Computed values

Q: What does r2SCAN meta-GGA give for β-tin elemental silicon?
A: The magnetic moment is 0.0 μ_B/atom.

Task: estimate the r²SCAN+U result for MoYBa2O6 (C2/m).
Answer: magnetic moment 0.1 μ_B/atom

Q: What does r2SCAN meta-GGA give for AlNi2Si (P6_3/mmc)?
A: The magnetic moment is 0.0 μ_B/atom.

Task: estimate the HSE06 hybrid DFT result for MnK2O2 (Immm).
Answer: magnetic moment 0.0 μ_B/atom

Q: What does r²SCAN+rVV10 give for Fe2TiNa4As4 (I-42m)?
A: The magnetic moment is 0.0 μ_B/atom.

Q: What does r²SCAN+U give for CrMnGeO6 (Pnc2)?
A: The magnetic moment is 0.0 μ_B/atom.

Task: estimate the DFT (PBE) result for AlB2-type lutetium diboride (P6/mmm).
Answer: magnetic moment 0.0 μ_B/atom

Task: estimate the DFT (PBE) result for Gd3S5 (P1).
Answer: magnetic moment 0.0 μ_B/atom

Task: estimate the r²SCAN+U result for Mn6Ni5K6O23 (P1) (remark: the magnetic order is undecided).
Answer: magnetic moment 0.2 μ_B/atom

Task: estimate the DFT (PBE) result for AgCl3 (P-3m1).
Answer: magnetic moment 0.0 μ_B/atom

Task: estimate the r²SCAN+rVV10 result for magnesium chloride hydroxide (P6_3mc).
Answer: magnetic moment 0.0 μ_B/atom

Task: estimate the r2SCAN meta-GGA result for Ni4TiSi (Pmn2_1).
Answer: magnetic moment 0.0 μ_B/atom

Q: What does r²SCAN+U give for MgV3O6 (P1)?
A: The magnetic moment is 0.5 μ_B/atom.

Q: What does r2SCAN meta-GGA give for RhLaTe (P6_3mc)?
A: The magnetic moment is 0.0 μ_B/atom.

Task: estimate the DFT (PBE) result for alpha-AgSbS2 (C2/c).
Answer: magnetic moment 0.0 μ_B/atom

Q: What does r2SCAN meta-GGA give for ThIrZn (P-62m)?
A: The magnetic moment is 0.0 μ_B/atom.

Q: What does r²SCAN+U give for Mn2CoF6 (P-1)?
A: The magnetic moment is 1.1 μ_B/atom.

Task: estimate the r2SCAN meta-GGA result for Co2MnH3 (Cmmm).
Answer: magnetic moment 1.0 μ_B/atom

Task: estimate the HSEsol result for rubidium tetraselenotungstate (Pnma).
Answer: magnetic moment 0.0 μ_B/atom

Q: What does r²SCAN+rVV10 give for HgAu2S2 (Cmce)?
A: The magnetic moment is 0.0 μ_B/atom.

Task: estimate the r2SCAN meta-GGA result for Sr2AlAsO6 (Fm-3m).
Answer: magnetic moment 0.0 μ_B/atom

Task: estimate the r2SCAN meta-GGA result for Ni2O2F (P-1).
Answer: magnetic moment 0.0 μ_B/atom

Task: estimate the DFT (PBE) result for Hf2Tl5F13 (C2/m).
Answer: magnetic moment 0.0 μ_B/atom

Task: estimate the r²SCAN+rVV10 result for MoNb2TaS8 (Cm).
Answer: magnetic moment 0.1 μ_B/atom

Task: estimate the r²SCAN+D4 result for lutetium oxide hydroxide (P2_1/m).
Answer: magnetic moment 0.0 μ_B/atom

Task: estimate the r2SCAN meta-GGA result for double perovskite NbAlCa2O6.
Answer: magnetic moment 0.0 μ_B/atom

Q: What does r2SCAN meta-GGA give for chalcopyrite silver aluminium diselenide?
A: The magnetic moment is 0.0 μ_B/atom.

Task: estimate the r²SCAN+rVV10 result for CdCuLaAs2 (P3m1).
Answer: magnetic moment 0.0 μ_B/atom

Task: estimate the HSE06 hybrid DFT result for Ag3Cs3P2 (R-3m).
Answer: magnetic moment 0.0 μ_B/atom

Q: What does HSE06 hybrid DFT give for Ba2ZrTiO6 (Fm-3m)?
A: The magnetic moment is 0.0 μ_B/atom.

Task: estimate the r2SCAN meta-GGA result for Ga2Zn2Ni (Fmmm).
Answer: magnetic moment 0.0 μ_B/atom

Task: estimate the HSE06+D3 result for ICl5O (Cm).
Answer: magnetic moment 0.0 μ_B/atom